Relaxed structures from a DFT study of a Ga vacancy near the interface of Al2SiO5 on GaN(0001)

They can include metastable forms and reference structures, such as a clean host or a free molecule. Learned potentials proposed many of the starting structures, and made any amorphous part.

A periodic cell (Al30Ga74H4N75O76Si15, charge +2, net moment 1 μB), relaxed in r2SCAN:
274
Lattice="11.4785 0 0 -0.4415 11.47 0 0.5053 -0.5656 23.5528" pbc="T T T"
N 3.559 0.959 0.034
N 4.898 6.31 0.01
N 0.956 10.158 0.025
N 0.454 1.683 0.081
N 2.698 4.017 0.142
N 10.237 7.851 0.07
N 7.167 8.551 0.115
N 9.343 10.855 0.097
N 8.002 5.569 0.17
Ga 3.537 7.577 0.172
Ga 8.431 0.719 0.51
Ga 5.358 1.508 0.506
Ga 10.668 3.025 0.648
Ga 7.561 3.716 0.574
Ga 4.502 4.579 0.615
Ga 1.38 5.334 0.637
Ga 9.84 6.01 0.612
Ga 5.789 9.826 0.566
Ga 2.766 10.594 0.583
Ga 2.228 2.225 0.708
Ga 6.579 6.796 0.694
Ga 0.526 8.373 0.666
Ga 8.882 9.065 0.744
Ga -0.367 11.395 0.719
N 8.437 0.652 2.49
N 5.381 1.462 2.49
N 7.635 3.69 2.536
N 5.733 9.81 2.535
N 2.712 10.656 2.541
N 2.337 2.283 2.633
N 10.71 3.009 2.596
N 1.485 5.407 2.583
N 9.8 6.04 2.574
N 0.516 8.366 2.586
N -0.384 11.403 2.637
N 8.851 9.036 2.661
N 4.72 4.774 2.759
N 6.443 6.57 2.773
Ga 3.912 9.213 3.132
Ga 6.672 0.141 3.176
Ga 3.635 0.936 3.21
Ga 8.95 2.418 3.19
Ga 5.917 3.181 3.214
Ga 2.758 4.106 3.244
Ga 11.177 4.804 3.219
Ga 8.09 5.424 3.231
Ga 2.027 7.231 3.166
Ga 10.256 7.81 3.247
Ga 0.966 10.144 3.232
Ga 9.317 10.866 3.232
Ga 0.544 1.728 3.253
Ga 7.042 8.575 3.256
N 5.262 5.974 3.367
N 5.087 6.146 4.789
N 6.729 0.145 5.127
N 8.953 2.429 5.136
N 5.879 3.175 5.139
N 1.896 7.053 5.136
N 4.079 9.329 5.113
N 3.642 0.914 5.158
N 0.557 1.683 5.191
N 2.765 3.983 5.163
N 11.176 4.747 5.154
N 8.098 5.473 5.154
N 10.282 7.81 5.181
N 7.157 8.562 5.169
N 0.992 10.114 5.174
N 9.371 10.862 5.168
Ga 4.541 4.427 5.742
Ga 6.784 6.762 5.737
Ga 3.629 7.58 5.736
Ga 11.579 -0.101 5.835
Ga 8.495 0.659 5.804
Ga 5.404 1.403 5.797
Ga 2.321 2.188 5.822
Ga 10.713 2.963 5.797
Ga 7.64 3.688 5.802
Ga 1.452 5.276 5.795
Ga 9.863 6.019 5.797
Ga 0.572 8.335 5.819
Ga 8.943 9.081 5.806
Ga 5.824 9.844 5.795
Ga 2.754 10.603 5.818
N 8.511 0.665 7.744
N 5.396 1.44 7.729
N 10.714 2.961 7.737
N 7.623 3.706 7.731
N 4.53 4.502 7.675
N 1.453 5.26 7.731
N 9.849 6.02 7.723
N 6.708 6.762 7.666
N 3.685 7.521 7.672
N 8.943 9.07 7.747
N 5.837 9.848 7.734
N 11.578 -0.113 7.792
N 2.324 2.187 7.778
N 0.59 8.339 7.766
N 2.763 10.591 7.774
Ga 8.07 5.51 8.311
Ga 7.165 8.555 8.349
Ga 6.732 0.176 8.354
Ga 3.655 0.899 8.418
Ga 0.538 1.679 8.403
Ga 8.96 2.447 8.392
Ga 5.84 3.226 8.365
Ga 2.77 3.991 8.384
Ga 11.171 4.74 8.37
Ga 4.966 6.254 8.396
Ga 1.912 7.038 8.375
Ga 10.295 7.806 8.371
Ga 4.085 9.302 8.413
Ga 9.362 10.846 8.437
Ga 1.003 10.122 8.474
N 8.084 5.534 10.228
N 6.724 0.208 10.268
N 8.962 2.472 10.343
N 5.825 3.251 10.303
N 2.76 3.993 10.347
N 11.182 4.74 10.309
N 4.953 6.241 10.339
N 1.918 7.04 10.303
N 10.324 7.798 10.301
N 7.153 8.544 10.279
N 3.654 0.897 10.377
N 0.516 1.678 10.359
N 4.079 9.276 10.363
N 9.322 10.836 10.411
N 0.994 10.157 10.48
Ga 5.419 1.448 10.942
Ga 2.303 2.19 10.883
Ga 7.611 3.779 10.86
Ga 9.844 6.025 10.861
Ga 6.73 6.761 10.893
Ga 0.601 8.308 10.939
Ga 5.856 9.861 10.886
Ga 8.451 0.693 10.974
Ga 10.713 2.992 10.99
Ga 4.514 4.493 11.048
Ga 1.448 5.287 10.959
Ga 8.917 8.996 11.006
Ga 11.501 -0.079 11.057
Ga 3.655 7.504 11.109
Ga 2.829 10.575 11.116
H 8.993 8.612 12.481
O 6.036 10.318 12.593
O 2.254 2.077 12.743
O 7.583 3.821 12.706
O 9.794 5.66 12.701
O 6.837 6.391 12.675
O 0.993 8.187 12.744
O 8.362 1.073 12.836
O 5.475 1.808 12.798
O 11.106 0.366 12.905
O 11.116 3.152 12.886
O 4.173 4.155 12.911
O 1.188 5.453 12.854
O 3.588 7.051 12.883
O 3.322 10.455 12.882
Al 7.13 2.25 13.42
Al 0.633 1.774 13.518
Al 11.145 4.828 13.497
Al 8.196 5.421 13.516
Al 3.883 2.235 13.593
Al 2.163 6.651 13.782
Al 9.526 0.178 13.889
O 8.163 10.087 14.01
Si 6.474 10.072 14.087
Si 0.573 8.825 14.173
Al 6.354 7.046 14.277
Si 4.288 4.765 14.445
O 1.351 10.208 14.45
Si 2.886 10.804 14.381
O 10.511 8.866 14.463
O 8.131 7.03 14.612
O 5.952 8.654 14.633
O 3.488 0.904 14.664
Al 8.851 8.623 14.843
O 8.759 4.481 14.901
O 5.562 5.606 14.854
O 6.5 -0.273 15.139
O 7.157 2.406 15.093
O 4.121 3.245 15.126
O 2.94 5.485 15.092
O 1.182 7.546 15.068
O 0.81 1.752 15.188
O 11.183 5.274 15.268
O 9.739 0.77 15.464
O 3.574 10.289 15.844
Si 9.762 4.785 16.054
Al 0.093 6.792 16.405
O 8.627 9.213 16.421
Al 5.635 -0.388 16.625
Al 1.105 0.942 16.62
Si 6.729 2.458 16.586
Al 3.747 2.366 16.711
O 5.377 1.515 16.846
O 10.083 3.435 16.949
Al 2.709 5.009 16.938
O 0.776 10.676 16.898
Al 9.511 1.335 17.022
O 1.661 3.548 17.037
O 9.691 6.154 16.971
O 6.612 3.905 17.24
O 2.744 1.034 17.318
O 1.449 6.206 17.396
O 11.174 8.209 17.353
Al 2.67 10.68 17.385
O 7.817 1.643 17.566
O 3.989 3.888 17.704
O 3.895 6.67 17.673
Al 11.653 3.298 17.827
O 6.695 6.819 17.772
Si 8.163 9.708 17.828
O 6.548 10.14 17.757
O 11.294 1.434 17.934
Si 0.399 9.478 17.946
O 9.388 -0.275 18.22
Al 8.428 6.774 18.224
O 2.032 9.097 18.166
O 4.232 10.828 18.205
Al 2.396 7.361 18.384
Si 5.29 6.936 18.523
Al 5.525 4.098 18.578
O 8.453 8.471 18.846
Al 5.462 10.107 19.206
O 11.249 10.202 19.215
Al 10.755 0.155 19.27
O 11.294 4.12 19.34
O 8.79 5.357 19.297
O 4.947 8.33 19.343
Al 7.513 1.755 19.404
O 9.115 2.59 19.556
O 5.32 5.604 19.556
O 6.165 2.847 19.663
Si 9.692 4.142 19.749
O 7.158 0.085 19.982
O 2.076 6.978 19.993
O 10.65 0.921 20.923
O 5.321 10.083 21.069
O 1.707 -0.343 21.3
O 1.395 2.581 21.343
O 2.303 4.733 21.297
O 9.348 7.262 21.336
O 2.876 9.066 21.325
O 7.594 1.987 21.407
O 10.03 3.881 21.386
Al 5.61 5.883 21.429
Si 2.283 6.364 21.45
O 6.301 7.495 21.36
Al 4.563 8.479 21.384
O 7.999 9.809 21.415
Al 9.385 2.166 21.547
O 4.578 2.619 21.46
Si 6.198 2.953 21.528
Al 0.418 4.232 21.507
O 6.642 4.503 21.548
O 0.322 6.074 21.468
O 0.181 8.67 21.454
Si 6.745 10.805 21.498
O 3.975 6.706 21.57
Al 7.885 8.094 21.735
Al 0.796 1.009 21.776
Al 3.022 3.228 21.826
Si 1.476 9.618 21.798
Si 10.841 7.335 21.869
H 4.016 0.402 22.566
H 9.854 10.203 22.631
H 8.439 5.042 22.702
N 7.146 -0.34 23.279
N 2.209 6.547 23.346
N 9.444 1.931 23.448
N 4.576 8.793 23.45
N 6.279 2.728 23.497
N 11.668 4.193 23.506

A periodic cell (Al30Ga74H4N75O76Si15, charge +2, net moment 1 μB), relaxed in r2SCAN:
274
Lattice="11.4785 0 0 -0.4415 11.47 0 0.5053 -0.5656 23.5528" pbc="T T T"
N 3.558 0.865 0.017
N 0.412 1.624 0.065
N 2.638 3.903 0.087
N 4.906 6.144 0.061
N 10.268 7.814 0.091
N 7.185 8.521 0.123
N 0.97 10.094 0.051
N 9.342 10.825 0.092
N 7.976 5.563 0.195
Ga 3.605 7.456 0.251
Ga 8.439 0.703 0.507
Ga 5.355 1.431 0.488
Ga 10.646 2.987 0.637
Ga 7.519 3.708 0.558
Ga 4.437 4.393 0.62
Ga 1.371 5.252 0.618
Ga 9.823 5.976 0.625
Ga 5.828 9.812 0.573
Ga 2.796 10.498 0.584
Ga 2.196 2.118 0.669
Ga 6.541 6.792 0.736
Ga 0.573 8.297 0.682
Ga 8.907 9.036 0.74
Ga -0.363 11.336 0.72
N 8.477 0.695 2.486
N 5.368 1.417 2.464
N 7.496 3.75 2.526
N 5.871 9.921 2.536
N 2.274 2.133 2.59
N 10.666 2.983 2.586
N 1.493 5.262 2.568
N 9.761 6.028 2.591
N 0.658 8.259 2.612
N 2.773 10.542 2.551
N -0.342 11.338 2.637
N 8.95 9.062 2.657
N 6.378 6.849 2.81
N 3.993 7.413 2.85
Ga 5.669 3.259 3.082
Ga 2.852 3.93 3.115
Ga 6.724 0.234 3.182
Ga 3.63 0.88 3.185
Ga 0.506 1.685 3.243
Ga 8.876 2.483 3.177
Ga 11.148 4.757 3.213
Ga 7.973 5.486 3.24
Ga 10.306 7.787 3.25
Ga 4.155 9.389 3.231
Ga 9.352 10.894 3.235
Ga 1.997 6.98 3.282
Ga 7.154 8.679 3.264
Ga 1.015 10.08 3.25
N 5.05 6.715 3.42
N 5.016 6.442 4.861
N 6.732 0.226 5.133
N 3.635 0.948 5.136
N 8.925 2.493 5.123
N 5.823 3.274 5.055
N 2.771 4.017 5.084
N 11.164 4.777 5.147
N 0.546 1.716 5.182
N 8.059 5.548 5.156
N 1.901 7.074 5.196
N 10.291 7.844 5.183
N 7.184 8.658 5.184
N 4.101 9.414 5.167
N 1.004 10.133 5.188
N 9.38 10.916 5.171
Ga 4.518 4.529 5.689
Ga 11.591 -0.068 5.837
Ga 8.5 0.719 5.802
Ga 5.39 1.49 5.762
Ga 2.322 2.23 5.79
Ga 10.694 2.995 5.786
Ga 7.592 3.749 5.759
Ga 1.45 5.277 5.788
Ga 9.847 6.051 5.786
Ga 6.778 6.864 5.757
Ga 3.646 7.647 5.782
Ga 0.574 8.359 5.842
Ga 8.968 9.134 5.818
Ga 5.852 9.927 5.831
Ga 2.756 10.658 5.841
N 4.523 4.575 7.639
N 8.514 0.713 7.741
N 5.392 1.502 7.703
N 10.708 3.001 7.727
N 7.608 3.757 7.7
N 1.452 5.294 7.723
N 9.846 6.059 7.715
N 6.709 6.827 7.682
N 3.675 7.59 7.708
N 11.584 -0.072 7.792
N 2.323 2.237 7.752
N 0.589 8.379 7.782
N 8.953 9.116 7.756
N 5.843 9.906 7.761
N 2.762 10.643 7.789
Ga 5.829 3.29 8.341
Ga 8.064 5.555 8.3
Ga 6.731 0.241 8.35
Ga 3.655 0.956 8.407
Ga 0.54 1.724 8.392
Ga 8.949 2.5 8.376
Ga 2.774 4.035 8.372
Ga 11.168 4.778 8.361
Ga 4.962 6.314 8.398
Ga 1.91 7.076 8.383
Ga 10.295 7.843 8.376
Ga 7.173 8.612 8.367
Ga 4.085 9.36 8.438
Ga 9.367 10.894 8.437
Ga 1.005 10.163 8.485
N 8.085 5.572 10.219
N 6.725 0.257 10.264
N 0.52 1.717 10.35
N 8.961 2.516 10.33
N 5.821 3.3 10.284
N 2.761 4.031 10.338
N 11.183 4.775 10.302
N 4.953 6.286 10.341
N 1.917 7.076 10.31
N 10.326 7.832 10.305
N 7.156 8.589 10.296
N 3.656 0.944 10.367
N 4.08 9.323 10.385
N 9.325 10.876 10.408
N 0.997 10.195 10.486
Ga 7.607 3.819 10.849
Ga 5.419 1.498 10.929
Ga 2.304 2.23 10.882
Ga 9.844 6.058 10.857
Ga 6.733 6.8 10.89
Ga 0.602 8.344 10.947
Ga 5.86 9.911 10.895
Ga 8.456 0.736 10.964
Ga 10.714 3.027 10.982
Ga 4.513 4.537 11.044
Ga 1.447 5.322 10.955
Ga 8.925 9.035 11.01
Ga 11.504 -0.041 11.051
Ga 3.653 7.544 11.117
Ga 2.829 10.626 11.122
H 9.019 8.642 12.482
O 6.033 10.378 12.6
O 2.265 2.085 12.744
O 7.584 3.843 12.696
O 9.799 5.678 12.695
O 6.843 6.407 12.667
O 1.002 8.224 12.748
O 8.377 1.1 12.827
O 5.482 1.837 12.789
O 11.115 0.386 12.898
O 11.128 3.171 12.882
O 4.172 4.185 12.901
O 1.188 5.479 12.851
O 3.588 7.079 12.89
O 3.32 10.547 12.892
Al 7.141 2.272 13.41
Al 0.639 1.789 13.52
Al 11.148 4.847 13.494
Al 8.202 5.438 13.51
Al 3.894 2.254 13.585
Al 2.168 6.664 13.79
Al 9.534 0.19 13.876
O 8.166 10.102 14
Si 6.479 10.092 14.084
Si 0.584 8.85 14.182
Al 6.362 7.061 14.268
Si 4.295 4.785 14.439
Si 2.892 10.845 14.403
O 10.521 8.904 14.465
O 1.366 10.231 14.468
O 8.14 7.044 14.6
O 5.95 8.668 14.604
O 3.507 0.949 14.711
O 5.566 5.628 14.849
Al 8.861 8.638 14.829
O 8.764 4.489 14.89
O 7.173 2.397 15.085
O 4.152 3.261 15.109
O 2.938 5.485 15.091
O 1.181 7.558 15.07
O 6.514 -0.277 15.162
O 0.827 1.732 15.187
O 11.185 5.278 15.267
O 9.754 0.766 15.455
O 3.579 10.303 15.853
Si 9.764 4.779 16.05
Al 0.099 6.788 16.409
O 8.617 9.205 16.41
Al 1.108 0.938 16.633
Al 3.771 2.309 16.648
Si 6.74 2.431 16.578
Al 5.207 11.05 16.645
O 5.392 1.483 16.841
O 10.07 3.427 16.945
Al 2.696 4.977 16.936
O 0.782 10.668 16.92
Al 9.514 1.314 17.015
O 1.616 3.551 17.035
O 9.691 6.141 16.974
O 6.61 3.874 17.236
O 2.748 1.025 17.329
O 1.452 6.199 17.401
O 11.17 8.203 17.354
Al 2.671 10.669 17.403
O 7.821 1.608 17.556
O 3.974 3.835 17.675
O 3.897 6.635 17.679
Al 11.627 3.287 17.84
O 6.695 6.789 17.766
Si 8.157 9.678 17.824
O 6.537 10.095 17.759
O 11.28 1.417 17.936
Si 0.402 9.462 17.958
O 9.38 -0.303 18.215
Al 8.424 6.747 18.221
O 2.033 9.074 18.181
O 4.234 10.794 18.225
Al 2.407 7.335 18.402
Si 5.295 6.887 18.524
Al 5.505 4.033 18.563
O 8.456 8.442 18.837
Al 5.46 10.052 19.222
O 11.249 10.185 19.228
Al 10.74 0.127 19.265
O 8.775 5.336 19.299
Al 7.512 1.695 19.395
O 11.274 4.103 19.358
O 4.961 8.273 19.364
O 9.105 2.562 19.548
O 5.325 5.543 19.544
O 6.155 2.778 19.639
Si 9.666 4.117 19.756
O 7.143 0.016 19.97
O 2.114 6.943 20.015
O 10.627 0.876 20.922
O 5.335 10.011 21.096
O 1.727 -0.393 21.326
O 1.36 2.526 21.31
O 2.296 4.677 21.282
O 7.59 1.91 21.377
O 4.563 2.574 21.424
O 10.003 3.854 21.39
Al 5.63 5.795 21.41
O 9.372 7.219 21.358
O 6.325 7.409 21.388
Al 4.59 8.4 21.427
O 2.906 9.007 21.378
O 8.011 9.754 21.403
Al 9.37 2.134 21.544
Si 6.189 2.883 21.503
Al 0.401 4.196 21.489
O 6.667 4.424 21.519
O 0.346 6.04 21.483
Si 2.318 6.305 21.465
O 0.2 8.632 21.463
Si 6.758 10.749 21.494
O 4.009 6.623 21.59
Al 0.776 0.951 21.763
Al 2.995 3.154 21.78
Al 7.902 8.042 21.751
Si 1.497 9.566 21.822
Si 10.866 7.297 21.886
H 4.013 0.29 22.549
H 9.848 10.181 22.625
H 8.397 5.065 22.729
N 7.164 -0.39 23.269
N 9.416 1.918 23.445
N 6.269 2.637 23.44
N 2.258 6.472 23.376
N 11.644 4.155 23.5
N 4.616 8.686 23.502

A periodic cell (Al30Ga74H4N75O76Si15, charge +2, net moment 1 μB), relaxed in r2SCAN:
274
Lattice="11.4785 0 0 -0.4415 11.47 0 0.5053 -0.5656 23.5528" pbc="T T T"
N 7.301 8.637 0.038
N 1.041 10.148 0.048
N 3.624 0.925 0.06
N 0.513 1.687 0.065
N 2.77 3.997 0.146
N 8.124 5.588 0.096
N 5.114 6.323 0.07
N 10.348 7.867 0.057
N 9.428 10.914 0.064
Ga 3.709 7.503 0.412
Ga 8.486 0.752 0.488
Ga 5.41 1.525 0.521
Ga 7.603 3.767 0.541
Ga 5.895 9.851 0.548
Ga 10.711 3.016 0.634
Ga 4.56 4.609 0.623
Ga 1.44 5.295 0.646
Ga 9.936 6.024 0.589
Ga 2.861 10.549 0.605
Ga 2.285 2.2 0.699
Ga 6.81 6.89 0.726
Ga 0.642 8.348 0.66
Ga 9.008 9.121 0.692
Ga -0.285 11.399 0.714
N 8.475 0.711 2.472
N 5.402 1.518 2.51
N 7.587 3.831 2.513
N 9.856 6.066 2.546
N 5.893 9.838 2.521
N 2.329 2.191 2.627
N 10.687 2.976 2.584
N 1.392 5.271 2.595
N 0.644 8.325 2.592
N 9.012 9.121 2.609
N 2.832 10.542 2.575
N -0.305 11.377 2.632
N 4.455 4.842 2.77
N 3.789 7.219 2.78
Ga 8.034 5.656 3.103
Ga 7.231 8.508 3.112
Ga 6.732 0.193 3.169
Ga 3.672 0.9 3.216
Ga 8.901 2.499 3.169
Ga 5.864 3.312 3.211
Ga 2.668 3.993 3.25
Ga 11.103 4.754 3.224
Ga 10.32 7.832 3.216
Ga 4.173 9.269 3.223
Ga 9.37 10.92 3.217
Ga 0.532 1.7 3.253
Ga 1.846 6.994 3.282
Ga 1.043 10.113 3.251
N 4.533 6.16 3.371
N 4.796 6.227 4.81
N 6.708 0.172 5.118
N 8.899 2.466 5.117
N 5.814 3.228 5.13
N 8.01 5.536 5.065
N 7.136 8.568 5.073
N 3.62 0.915 5.161
N 0.515 1.685 5.192
N 2.684 3.963 5.175
N 11.104 4.75 5.159
N 1.818 7.038 5.198
N 10.257 7.828 5.155
N 4.066 9.329 5.15
N 0.982 10.113 5.188
N 9.349 10.887 5.156
Ga 4.453 4.448 5.747
Ga 6.696 6.797 5.671
Ga 11.556 -0.101 5.837
Ga 8.471 0.688 5.791
Ga 5.381 1.434 5.785
Ga 2.281 2.171 5.835
Ga 10.662 2.965 5.796
Ga 7.588 3.743 5.755
Ga 1.378 5.25 5.832
Ga 9.79 6.044 5.762
Ga 3.575 7.572 5.768
Ga 0.524 8.347 5.846
Ga 8.911 9.092 5.769
Ga 5.831 9.855 5.772
Ga 2.743 10.609 5.835
N 6.643 6.777 7.617
N 8.477 0.681 7.731
N 5.362 1.454 7.72
N 10.672 2.966 7.735
N 7.579 3.73 7.695
N 4.475 4.513 7.678
N 9.795 6.034 7.697
N 3.627 7.538 7.695
N 8.901 9.08 7.716
N 5.81 9.859 7.713
N 11.546 -0.109 7.792
N 2.284 2.187 7.787
N 1.401 5.261 7.755
N 0.544 8.35 7.782
N 2.732 10.6 7.785
Ga 6.7 0.187 8.342
Ga 8.014 5.531 8.284
Ga 7.126 8.562 8.328
Ga 3.624 0.908 8.424
Ga 0.495 1.685 8.408
Ga 8.911 2.466 8.378
Ga 5.801 3.243 8.35
Ga 2.724 3.992 8.397
Ga 11.111 4.749 8.368
Ga 4.915 6.267 8.392
Ga 1.862 7.046 8.392
Ga 10.245 7.816 8.364
Ga 4.056 9.312 8.414
Ga 9.324 10.855 8.422
Ga 0.97 10.13 8.487
N 8.042 5.545 10.206
N 6.688 0.214 10.259
N 8.92 2.483 10.331
N 5.788 3.261 10.291
N 11.138 4.747 10.308
N 4.916 6.248 10.336
N 1.876 7.046 10.316
N 10.282 7.806 10.295
N 7.118 8.548 10.26
N 3.619 0.903 10.384
N 0.478 1.684 10.362
N 2.72 3.996 10.356
N 4.051 9.283 10.362
N 9.287 10.846 10.395
N 0.96 10.161 10.491
Ga 7.572 3.791 10.849
Ga 5.386 1.458 10.937
Ga 2.265 2.194 10.892
Ga 9.8 6.033 10.853
Ga 6.693 6.771 10.885
Ga 5.826 9.867 10.885
Ga 8.416 0.701 10.966
Ga 10.672 2.997 10.989
Ga 4.478 4.499 11.048
Ga 1.407 5.291 10.964
Ga 0.558 8.312 10.95
Ga 8.878 9.008 10.996
Ga 11.463 -0.075 11.057
Ga 3.619 7.513 11.109
Ga 2.8 10.577 11.124
H 8.959 8.654 12.478
O 6.041 10.313 12.591
O 2.219 2.084 12.75
O 7.553 3.828 12.696
O 9.77 5.671 12.694
O 6.822 6.407 12.666
O 8.335 1.072 12.831
O 5.446 1.81 12.792
O 0.946 8.175 12.755
O 11.074 0.364 12.905
O 11.082 3.152 12.886
O 4.147 4.153 12.911
O 1.165 5.448 12.861
O 3.558 7.057 12.881
O 3.311 10.413 12.883
Al 7.103 2.255 13.412
Al 0.6 1.774 13.521
Al 11.116 4.83 13.496
Al 8.173 5.427 13.511
Al 3.854 2.23 13.604
Al 2.143 6.648 13.79
Al 9.493 0.17 13.887
O 8.134 10.08 14.047
Si 6.445 10.068 14.097
Si 0.543 8.818 14.187
Al 6.332 7.045 14.275
Si 4.275 4.756 14.445
O 1.326 10.204 14.44
Si 2.869 10.784 14.378
O 10.485 8.867 14.488
O 3.456 0.882 14.64
O 8.107 7.026 14.616
O 5.918 8.648 14.635
O 5.562 5.587 14.839
O 8.773 4.472 14.872
Al 8.827 8.616 14.873
O 6.462 -0.275 15.143
O 7.119 2.407 15.085
O 4.087 3.244 15.137
O 2.949 5.51 15.1
O 1.16 7.544 15.086
O 0.777 1.74 15.196
O 11.197 5.253 15.275
O 9.725 0.751 15.462
O 3.55 10.276 15.848
Si 9.765 4.765 16.038
Al 0.105 6.768 16.438
O 8.629 9.172 16.467
Al 5.607 -0.369 16.638
Al 1.073 0.838 16.575
Si 6.687 2.454 16.58
Al 3.64 2.411 16.758
O 5.323 1.534 16.854
O 10.104 3.387 16.887
O 0.762 10.59 16.889
Al 9.507 1.374 17.001
O 1.776 3.52 16.983
Al 2.777 5.049 16.956
O 9.695 6.127 16.961
O 6.626 3.907 17.231
O 2.699 0.991 17.305
O 1.478 6.195 17.427
O 11.17 8.151 17.433
Al 2.659 10.648 17.396
O 7.799 1.637 17.542
Al 0.241 3.257 17.718
O 4.019 3.912 17.749
O 3.923 6.659 17.688
O 6.724 6.819 17.754
O 6.541 10.14 17.77
O 11.309 1.405 17.892
Si 8.153 9.706 17.859
Si 0.397 9.437 17.988
O 9.378 -0.274 18.238
Al 8.451 6.772 18.229
O 2.033 9.073 18.213
O 4.218 10.813 18.218
Al 2.432 7.344 18.433
Si 5.332 6.935 18.531
Al 5.57 4.106 18.591
O 8.44 8.468 18.89
O 11.336 4.112 19.196
Al 5.457 10.099 19.226
O 11.257 10.208 19.233
Al 10.763 0.162 19.255
O 8.84 5.347 19.293
Al 7.541 1.749 19.381
O 4.982 8.32 19.351
O 9.154 2.577 19.524
O 5.398 5.611 19.567
O 6.209 2.85 19.664
Si 9.772 4.127 19.687
O 7.111 0.102 19.97
O 2.196 6.955 20.052
O 10.711 0.925 20.911
O 5.381 10.05 21.108
O 1.805 -0.352 21.315
O 1.463 2.577 21.329
O 10.146 3.861 21.318
O 2.393 4.719 21.335
O 9.458 7.303 21.306
O 6.414 7.512 21.347
O 7.652 1.968 21.399
O 0.293 8.667 21.442
O 2.979 9.036 21.387
O 8.076 9.894 21.371
Al 9.447 2.174 21.521
O 4.639 2.563 21.465
Si 6.25 2.934 21.518
Al 0.505 4.233 21.547
O 6.713 4.475 21.54
Al 5.746 5.893 21.45
O 0.403 6.057 21.486
Si 2.45 6.346 21.506
Al 4.66 8.437 21.467
Si 6.783 10.837 21.489
O 4.113 6.662 21.611
Al 7.997 8.163 21.655
Al 0.863 0.999 21.753
Al 3.095 3.199 21.83
Si 1.575 9.61 21.819
Si 10.946 7.337 21.854
H 4.081 0.354 22.591
H 8.542 5.074 22.631
H 9.934 10.283 22.596
N 7.199 -0.32 23.276
N 9.487 1.962 23.43
N 2.365 6.513 23.417
N 6.327 2.737 23.5
N 11.736 4.178 23.502
N 4.67 8.728 23.529
